First-principles data

Q: What does r2SCAN shifted to the HSE06 gap give for Mg3B7O13F in R3c?
A: The ordinary refractive index at 589 nm is 1.60 and the index of refraction for c-polarized light (589 nm) is 1.58.

Task: estimate the r2SCAN+U shifted to the HSE06 gap result for triclinic FeTe$_{6}$O$_{13}$ in P$\bar{1}$.
Answer: refractive index at 589 nm in a direction 42° from the a axis 2.25, refractive index at 589 nm in a direction 52° from the b axis 2.36 and refractive index at 589 nm in a direction 48° from the a axis 2.37

Task: estimate the r2SCAN+rVV10 shifted to the HSE06 gap result for orthorhombic BaPdCl$_{4}$ in Pbcn.
Answer: refractive index at 589 nm for light polarized along a 2.02, b-axis refractive index at 589 nm 2.10 and index of refraction for c-polarized light (589 nm) 1.81

Task: estimate the r2SCAN shifted to the HSE06 gap with spin–orbit coupling result for monoclinic Cs$_{5}$NpS$_{6}$ in C2/m.
Answer: n(589 nm) at 30° from c 2.18, b-axis refractive index at 589 nm 2.21 and refractive index at 589 nm in a direction 50° from the a axis 2.23